Computed values

We ran DFT (PBEsol) on intermetallic AlCu(110) surface (P4/mmm) (15.8 Å film) and found that its mean distance to the nearest neighbour is 2.567 Å, its distance between the film's outermost nuclei is 14.10 Å and its shortest distance between two atoms is 2.507 Å. We ran DFT (PBE) on GeMoSi(010) surface (Cmmm) (4.0 Å film) and found that its mean distance to the nearest neighbour is 2.558 Å, its distance between the film's outermost nuclei is 2.692 Å and its shortest distance between two atoms is 2.386 Å.